When In2Ga (I4/mcm) is calculated with r²SCAN, the interband ε2 (3 eV) is 6.0 and the interband ε2 (5 eV) is 1.1. When Ca2In (P63/mmc) is calculated with r²SCAN, the interband ε2 (0.5 eV) is 18, the interband ε2 (0.75 eV) is 25, the interband ε2 (1 eV) is 24, the interband ε2 (1.25 eV) is 24, the interband ε2 (1.5 eV) is 26 and the interband ε2 (2 eV) is 14. When ZrRhZn (P-62m) is calculated with r²SCAN, the interband ε2 (0.5 eV) is 113, the interband ε2 (0.75 eV) is 48, the interband ε2 (1 eV) is 40, the interband ε2 (1.25 eV) is 25, the interband ε2 (1.5 eV) is 24 and the interband ε2 (2 eV) is 17. We ran r²SCAN on TiPt2Cu2 (C2/m) and found that its interband ε2 (3 eV) is 22 and its interband ε2 (5 eV) is 7.3. When La2Pd2Al (Immm) is calculated with r²SCAN, the interband ε2 (0.5 eV) is 51, the interband ε2 (0.75 eV) is 46, the interband ε2 (1 eV) is 36, the interband ε2 (1.25 eV) is 30, the interband ε2 (1.5 eV) is 25 and the interband ε2 (2 eV) is 17. We ran r²SCAN on Ti3Ta2Mo3 (Immm) and found that its interband ε2 (0.5 eV) is 119, its interband ε2 (0.75 eV) is 61, its interband ε2 (1 eV) is 39, its interband ε2 (1.25 eV) is 28, its interband ε2 (1.5 eV) is 23 and its interband ε2 (2 eV) is 23. We ran r²SCAN on Zr3ZnAl (Cmcm) and found that its interband ε2 (0.5 eV) is 46, its interband ε2 (0.75 eV) is 33, its interband ε2 (1 eV) is 27, its interband ε2 (1.25 eV) is 30, its interband ε2 (1.5 eV) is 36 and its interband ε2 (2 eV) is 30. When HfZr3C3N (R3m) is calculated with r²SCAN, the interband ε2 (3 eV) is 10 and the interband ε2 (5 eV) is 9.6. We ran r²SCAN on LaPd4Cu2Al (R-3m) and found that its interband ε2 (3 eV) is 11 and its interband ε2 (5 eV) is 5.5. We ran r²SCAN on Sr2Pd4As3P (P-4m2) and found that its interband ε2 (0.5 eV) is 68, its interband ε2 (0.75 eV) is 44, its interband ε2 (1 eV) is 32, its interband ε2 (1.25 eV) is 29, its interband ε2 (1.5 eV) is 18 and its interband ε2 (2 eV) is 7.6. When Ca2Pt3CuAl4 (P-4m2) is calculated with r²SCAN, the interband ε2 (3 eV) is 4.4 and the interband ε2 (5 eV) is 6.2. When La8C3NCl4 (R-3m) is calculated with r²SCAN, the interband ε2 (0.5 eV) is 15, the interband ε2 (0.75 eV) is 12, the interband ε2 (1 eV) is 7.5, the interband ε2 (1.25 eV) is 8.9, the interband ε2 (1.5 eV) is 9.2 and the interband ε2 (2 eV) is 4.0. We ran r²SCAN on Sc6Rh2Ag (Immm) and found that its interband ε2 (0.5 eV) is 65, its interband ε2 (0.75 eV) is 50, its interband ε2 (1 eV) is 40, its interband ε2 (1.25 eV) is 34, its interband ε2 (1.5 eV) is 25 and its interband ε2 (2 eV) is 17. When Mg3Ag2Ga (P4/mmm) is calculated with r²SCAN, the interband ε2 (0.5 eV) is 59, the interband ε2 (0.75 eV) is 30, the interband ε2 (1 eV) is 28, the interband ε2 (1.25 eV) is 30, the interband ε2 (1.5 eV) is 35 and the interband ε2 (2 eV) is 14. When La3AgGa2 (P4/mmm) is calculated with r²SCAN, the interband ε2 (3 eV) is 9.5 and the interband ε2 (5 eV) is 6.9. When Ca3LaIn2 (Pmc21) is calculated with r²SCAN, the interband ε2 (3 eV) is 7.2 and the interband ε2 (5 eV) is 4.3. When MgAgGa (P-6m2) is calculated with r²SCAN, the interband ε2 (3 eV) is 10 and the interband ε2 (5 eV) is 2.3. When Y2RhAl4Ge2 (I4/mmm) is calculated with r²SCAN, the interband ε2 (3 eV) is 17 and the interband ε2 (5 eV) is 11. When Th2TlH4 (I4/mcm) is calculated with r²SCAN, the interband ε2 (3 eV) is 8.5 and the interband ε2 (5 eV) is 11. When Sc2FePt (P4/mmm) is calculated with r²SCAN, the interband ε2 (0.5 eV) is 20, the interband ε2 (0.75 eV) is 16, the interband ε2 (1 eV) is 24, the interband ε2 (1.25 eV) is 24, the interband ε2 (1.5 eV) is 18 and the interband ε2 (2 eV) is 13. When Ta2Nb3Mo (Cmmm) is calculated with r²SCAN, the interband ε2 (0.5 eV) is 73, the interband ε2 (0.75 eV) is 28, the interband ε2 (1 eV) is 16, the interband ε2 (1.25 eV) is 14, the interband ε2 (1.5 eV) is 16 and the interband ε2 (2 eV) is 20. We ran r²SCAN on La6AgAl5 (Cmmm) and found that its interband ε2 (0.5 eV) is 33, its interband ε2 (0.75 eV) is 28, its interband ε2 (1 eV) is 37, its interband ε2 (1.25 eV) is 42, its interband ε2 (1.5 eV) is 35 and its interband ε2 (2 eV) is 22. When Sr2Rh3AuBi4 (P-4m2) is calculated with r2SCAN+rVV10, the interband ε2 (3 eV) is 7.3 and the interband ε2 (5 eV) is 7.6. When Mg3ZrIr4 (P4/mmm) is calculated with r²SCAN, the interband ε2 (3 eV) is 12 and the interband ε2 (5 eV) is 11. When ThCrB4 (Pbam) is calculated with r²SCAN, the interband ε2 (3 eV) is 13 and the interband ε2 (5 eV) is 11. We ran r²SCAN on TiFeNiGa (F-43m) and found that its interband ε2 (3 eV) is 23 and its interband ε2 (5 eV) is 9.3. When CaCu4Ge2 (R-3m) is calculated with r²SCAN, the interband ε2 (3 eV) is 7.3 and the interband ε2 (5 eV) is 7.3. When IrPt2Ge4 (C2/m) is calculated with r²SCAN, the interband ε2 (3 eV) is 15 and the interband ε2 (5 eV) is 13. When LaMgGa4 (P6/mmm) is calculated with r²SCAN, the interband ε2 (3 eV) is 17 and the interband ε2 (5 eV) is 7.2. When ordered BaIn0.5Ga1.5 (Fmmm) is calculated with r²SCAN, the interband ε2 (3 eV) is 12 and the interband ε2 (5 eV) is 7.9. When ScRuRhIn (Pmmm) is calculated with r²SCAN, the interband ε2 (3 eV) is 13 and the interband ε2 (5 eV) is 12. We ran r2SCAN+rVV10 on KReCl6 (F-43m) and found that its interband ε2 (0.5 eV) is 0.20, its interband ε2 (0.75 eV) is 0.01, its interband ε2 (1 eV) is 0.00, its interband ε2 (1.25 eV) is 0.09, its interband ε2 (1.5 eV) is 0.16 and its interband ε2 (2 eV) is 0.63.